DFT results

HSE06 on r²SCAN geometries predicts that Zr on Si's site at the perfect screw dislocation in cubic Si in Fd-3m, no. 227 (Burgers vector 1/2⟨110⟩, line along ⟨110⟩, core structure: glide set, reconstructed with a double period, one defect per 15.4 Å of line) (remark: the same calculation in r2SCAN missed its lab check) has a binding energy to the dislocation (positive = attractive) at a Fermi level 0.22 eV above the VBM of 1.96 eV and a binding energy to the dislocation (positive = attractive) at a Fermi level 0.95 eV above the VBM of 1.96 eV. HSE06 on r²SCAN geometries predicts that interstitial Zn at the As core of the Frank partial of vacancy type in cubic GaAs in F-43m, no. 216 ((111) stacking fault bounded by a 1/3⟨111⟩ partial running along ⟨110⟩, minimum-energy core found, linear defect density 1 per 16.0 Å) (remark: the same calculation in r2SCAN missed its lab check in Si) has a defect–dislocation interaction energy at EF = Eg/2 above the VBM, attraction counted as positive, charge 0 at the core and +2 in bulk of 2.19 eV, a defect–dislocation binding energy for q = +2, positive for attraction of 1.89 eV and a defect–dislocation binding energy for q = 0, positive for attraction of 2.40 eV. dielectric-dependent r²SCAN hybrid on r²SCAN geometries gives Ta on Si's site at the C core of the basal 90° Shockley partial in hexagonal SiC in P6_3mc, no. 186 (4H polytype, Burgers vector 1/3⟨1-100⟩, line along ⟨11-20⟩, glide plane (0001), core structure: glide set, with the single-period reconstruction, one defect per 12.3 Å of line) (remark: the same calculation in r2SCAN missed its lab check in Si) a defect–dislocation interaction energy at EF = Eg/2 above the VBM, attraction counted as positive, charge 0 at the core and +1 in bulk of 1.62 eV. HSE06 on r²SCAN geometries predicts that the N vacancy at the threading edge (a-type) dislocation in hexagonal GaN in P6_3mc, no. 186 (Burgers vector 1/3⟨11-20⟩, line along [0001], glide plane (1-100), core structure: 8 ring, one defect per 10.4 Å of line) (remark: the same calculation in r2SCAN missed its lab check in Si; the core shifts or is rebuilt, so it depends on the defects' spacing; may include the metastable core's own relaxation) has a defect–dislocation binding energy for q = +1, positive for attraction of 3.08 eV. HSE06 on r²SCAN geometries predicts that Ti on C's site at the 90° Shockley partial in C in Fd-3m (Burgers vector 1/6⟨112⟩, line along ⟨110⟩, glide plane (111), core structure: glide set, with the double-period reconstruction, one defect per 10.1 Å of line) (remark: the same calculation in r2SCAN missed its lab check in Si) has a binding energy to the dislocation (positive = attractive) at a Fermi level 0.01 eV above the VBM of 4.07 eV and a binding energy to the dislocation (positive = attractive) at a Fermi level 4.81 eV above the VBM of 6.38 eV. r²SCAN gives Cu on In's site at the P core of the 90° Shockley partial in cubic InP in F-43m, no. 216 (Burgers vector 1/6⟨112⟩, line along ⟨110⟩, glide plane (111), core structure: glide set, with the double-period reconstruction, one defect per 16.7 Å of line) (remark: this method missed its lab check in Si; includes the potential of a charged line, which depends on the cell) a binding energy to the dislocation (positive = attractive) at a Fermi level 0.49 eV above the VBM of 0.86 eV and a binding energy to the dislocation (positive = attractive) at a Fermi level 1.03 eV above the VBM of 0.88 eV. RPBE on PBEsol geometries predicts that In on Ir's site at the 1/2⟨110⟩ edge dislocation in cubic Ir in Fm-3m, no. 225 (Burgers vector b = 1/2⟨110⟩, ξ = ⟨112⟩, glide on (111), linear defect density of 1 per 9.4 Å) (remark: the same calculation in r2SCAN missed its lab check in other metals) has a binding energy to the dislocation (positive = attractive) of 1.23 eV. HSE06 on r²SCAN geometries predicts that Cd on Al's site at the Sb core of the 90° Shockley partial in cubic AlSb in F-43m, no. 216 (Burgers vector 1/6⟨112⟩, line along ⟨110⟩, glide plane (111), core structure: glide set, with the double-period reconstruction, one defect per 17.5 Å of line) (remark: the same calculation in r2SCAN missed its lab check in Si; includes the potential of a charged line, which depends on the cell) has a defect–dislocation binding energy for q = -1, positive for attraction of 0.65 eV. HSE06 on r²SCAN geometries gives interstitial B at the 30° Shockley partial in Ge in Fd-3m (Burgers vector 1/6⟨112⟩, line along ⟨110⟩, glide plane (111), core structure: glide set, with its core atoms paired along the line, one defect per 16.1 Å of line) (remark: the same calculation in r2SCAN missed its lab check in Si; an electronic state is unsure) a defect–dislocation interaction energy at EF = Eg/2 above the VBM, attraction counted as positive, charge -1 at the core and +1 in bulk of 1.71 eV, a defect–dislocation binding energy for q = +1, positive for attraction of 1.11 eV and a defect–dislocation binding energy for q = -1, positive for attraction of 1.96 eV. RPBE on PBEsol geometries predicts that interstitial H at the 1/2⟨110⟩ 60° dislocation in cubic Pt in Fm-3m, no. 225 (Burgers vector b = 1/2⟨110⟩, ξ = ⟨110⟩, glide on (111), linear defect density of 1 per 8.3 Å) (remark: the same calculation in r2SCAN missed its lab check in other metals) has a binding energy to the dislocation (positive = attractive) of 0.51 eV. HSE06 on r²SCAN geometries gives Fe on Al's site at the As core of the 30° Shockley partial in cubic AlAs in F-43m, no. 216 (Burgers vector 1/6⟨112⟩, line along ⟨110⟩, glide plane (111), core structure: glide set, with its core atoms paired along the line, one defect per 16.1 Å of line) (remark: the same calculation in r2SCAN missed its lab check in Si) a defect–dislocation binding energy for q = 0, positive for attraction of 0.06 eV. HSE06 on r²SCAN geometries predicts that interstitial Zn at the Ga core of the 30° Shockley partial in cubic GaP in F-43m, no. 216 (Burgers vector 1/6⟨112⟩, line along ⟨110⟩, glide plane (111), core structure: glide set, with its core atoms paired along the line, one defect per 15.4 Å of line) (remark: the same calculation in r2SCAN missed its lab check in Si) has a defect–dislocation interaction energy at EF = Eg/2 above the VBM, attraction counted as positive, charge 0 at the core and +2 in bulk of 1.46 eV, a defect–dislocation binding energy for q = +2, positive for attraction of 1.42 eV and a defect–dislocation binding energy for q = 0, positive for attraction of 1.75 eV. HSE06 on r²SCAN geometries gives Ge on Sb's site at the Sb core of the 90° Shockley partial in cubic GaSb in F-43m, no. 216 (Burgers vector 1/6⟨112⟩, line along ⟨110⟩, glide plane (111), core structure: glide set, with the double-period reconstruction, one defect per 17.3 Å of line) (remark: the same calculation in r2SCAN missed its lab check in Si; includes the potential of a charged line, which depends on the cell; an electronic state is unsure) a defect–dislocation binding energy for q = -1, positive for attraction of 0.47 eV. dielectric-dependent r²SCAN hybrid on r²SCAN geometries predicts that Ge on Al's site at the perfect basal screw dislocation in hexagonal AlN in P6_3mc, no. 186 (Burgers vector 1/3⟨11-20⟩, line along ⟨11-20⟩, core structure: shuffle set, in the middle of a six-membered ring, one defect per 12.4 Å of line) (remark: the same calculation in r2SCAN missed its lab check in Si) has a defect–dislocation binding energy for q = +1, positive for attraction of 0.13 eV. PBEsol predicts that interstitial Ta at the 1/2⟨111⟩ edge dislocation in cubic Ta in Im-3m, no. 229 (Burgers vector b = 1/2⟨111⟩, ξ = ⟨112⟩, glide on (110), linear defect density of 1 per 8.0 Å) (remark: the same calculation in r2SCAN missed its lab check; may not be converged with the cell's size) has a binding energy to the dislocation (positive = attractive) of 4.15 eV.